Calculated properties

RPBE on rescaled PBEsol geometries gives adsorbed atomic F on the (100) surface of TiN [Fm-3m] (unreconstructed, with the step along [010], on the vicinal (501) surface with terraces 10.5 Å wide, one F per 8.4 Å of step) (remark: the same calculation in r2SCAN+rVV10 missed its lab check) a binding energy to the step (from its best terrace site to its best step site, positive if it gathers at steps) of 0.73 eV, a change in the step energy per length (on moving the F from the terrace to the step) of -86 meV/Å, a log10 of the ratio of its best step site's occupancy to its best terrace site's (dilute Boltzmann estimate at 25 °C) of 12.4, a log10 of the ratio of its best step site's occupancy to its best terrace site's (dilute Boltzmann estimate at 200 °C) of 7.8 and a log10 of the ratio of its best step site's occupancy to its best terrace site's (dilute Boltzmann estimate at 400 °C) of 5.5.
PBEsol gives the In impurity on the (111) surface of Co [Fm-3m] (indium coverage of one atom per 7.3 Å of step, on unreconstructed vicinal (332) with terraces of width 11.3 Å and close-packed B steps exposing triangular microfacets) (remark: the same calculation in r2SCAN+rVV10 missed its lab check) a binding energy to the step (from its best terrace site to its best step site, positive if it gathers at steps) of 0.34 eV, a change in the step energy per length (on moving the In from the terrace to the step) of -47 meV/Å, a log10 of the ratio of its best step site's occupancy to its best terrace site's (dilute Boltzmann estimate at 25 °C) of 5.8, a log10 of the ratio of its best step site's occupancy to its best terrace site's (dilute Boltzmann estimate at 200 °C) of 3.6 and a log10 of the ratio of its best step site's occupancy to its best terrace site's (dilute Boltzmann estimate at 400 °C) of 2.6.
RPBE on rescaled PBEsol geometries predicts that the P adatom on the (111) surface of Cu [Fm-3m] (phosphorus coverage of one atom per 7.6 Å of step, on unreconstructed vicinal (332) with terraces of width 11.7 Å and close-packed B steps exposing triangular microfacets) (remark: the same calculation in r2SCAN+rVV10 missed its lab check) has a binding energy to the step (from its best terrace site to its best step site, positive if it gathers at steps) of 0.61 eV, a change in the step energy per length (on moving the P from the terrace to the step) of -78 meV/Å, a log10 of the ratio of its best step site's occupancy to its best terrace site's (dilute Boltzmann estimate at 25 °C) of 10.2, a log10 of the ratio of its best step site's occupancy to its best terrace site's (dilute Boltzmann estimate at 200 °C) of 6.5 and a log10 of the ratio of its best step site's occupancy to its best terrace site's (dilute Boltzmann estimate at 400 °C) of 4.5.